With r2SCAN+rVV10, we obtain for the band of the antisymmetric Hf-O stretch of OH bonded to Hf (mixed with the motion of the slab's own bonds; one mode per cell) at the reacting site before the step O-H* + O-Hf(OH)3* → (O)2Hf(OH)2* + H2O (earlier: HfCl4 binds at O-H and loses Cl as HCl, then H2O replaces the grafted group's Cl with OH, releasing HCl (three times)) on OH-terminated amorphous SiO2 (4.1 OH nm⁻²) (supercell cross-section 1.5 nm²) (remark: such values missed their lab check in r2SCAN+rVV10; one small patch, and a learned potential made the glass; less sure, as it couples to atoms that were held) a wave number (harmonic) of 701 cm^-1 and a harmonic vibrational frequency upon H-to-D isotopic substitution of 672 cm^-1.